DFT results

1. GaN(0001), with three F for every four top Ga atoms, after replacing 5.7 N per nm² by 3 F each, removal of one surface atom as GaF3(g), 1.05 nm² cell: RPBE//r2SCAN+rVV10 (remark: not checked against measurements; a rebuilt layer, which a real surface needn't reach; an upper bound; the polar slab has an unscreened field) energy required for removal at the least strongly held site found, any ligands being taken from the surface 0.38 eV
2. H/GaAs(110) with 17.7 H atoms nm⁻² adsorbed on the originally clean surface, removal of one surface atom as GaH2(g), periodic surface cell, 1.35 nm² in area: rev-vdW-DF2//r2SCAN+rVV10 (remark: not checked against measurements; a rebuilt layer, which a real surface needn't reach; an upper bound) energy required for removal at the least strongly held site found, any ligands being taken from the surface 3.46 eV
3. gold (111) surface, bare before adsorption, with 4.6 × 10¹⁴ O atoms/cm² adsorbed, removal of one surface atom as AuO(g), periodic surface cell, 0.87 nm² in area: rev-vdW-DF2//r2SCAN+rVV10 (remark: not checked against measurements; a rebuilt layer, which a real surface needn't reach; an upper bound) energy required for removal at the least strongly held site found, any ligands being taken from the surface 3.80 eV
4. fluorinated anatase TiO2(001), with 4.7 terminal F per nm², after replacing 0.8 O per nm² by 2 F each, removal of one surface atom as TiF4(g), 1.28 nm² cell: HSE06//r2SCAN+rVV10 (remark: not checked against measurements; a rebuilt layer, which a real surface needn't reach; an upper bound) energy required for removal at the least strongly held site found, any ligands being taken from the surface 4.28 eV
5. 4H-SiC(11-20), clean before adsorbing 1.9 I nm⁻², removal of one surface atom as SiI(g), periodic surface cell, 1.07 nm² in area: rev-vdW-DF2//r2SCAN+rVV10 (remark: not checked against measurements; an upper bound) energy required for removal at the least strongly held site found, any ligands being taken from the surface 8.29 eV
6. ruthenium (10-10) surface, bare before adsorption, with 17.4 × 10¹⁴ N atoms/cm² adsorbed, removal of one surface atom as Ru(g), periodic surface cell, 0.92 nm² in area: rev-vdW-DF2//r2SCAN+rVV10 (remark: not checked against measurements; a rebuilt layer, which a real surface needn't reach; an upper bound; r2SCAN+rVV10's magnetism here may be an artefact) energy required for removal at the least strongly held site found, any ligands being taken from the surface 8.05 eV
7. Ge(111), with one Cl on each top Ge atom, after adsorbing 6.4 Cl per nm², removal of one surface atom as GeCl2(g), 1.25 nm² cell: HSE06//r2SCAN+rVV10 (remark: not checked against measurements; a rebuilt layer, which a real surface needn't reach; an upper bound) energy required for removal at the least strongly held site found, any ligands being taken from the surface 0.46 eV
8. ZrN(100), starting from the clean surface, with 4.8 N per nm² each exchanged for 2 O, removal of one surface atom as ZrO2(g), periodic surface cell, 0.84 nm² in area: r2SCAN+rVV10 (remark: not checked against measurements; a rebuilt layer, which a real surface needn't reach; an upper bound) energy required for removal at the least strongly held site found, any ligands being taken from the surface 7.88 eV
9. initially bare diamond(100), with symmetric dimers (2×1), after adsorbing 4.0 HF per nm², removal of one surface atom as CF2(g), periodic surface cell, 1.01 nm² in area: HSE06//r2SCAN+rVV10 (remark: not checked against measurements; an upper bound; r2SCAN+rVV10's magnetism here may be an artefact) energy required for removal at the least strongly held site found, any ligands being taken from the surface 8.51 eV
10. OH-covered Si(111), one OH per surface Si, after OH→Cl exchange of 5.2 groups per nm², removal of one surface atom as SiCl(g), periodic surface cell, 1.15 nm² in area: rev-vdW-DF2//r2SCAN+rVV10 (remark: not checked against measurements; an upper bound) energy required for removal at the least strongly held site found, any ligands being taken from the surface 5.64 eV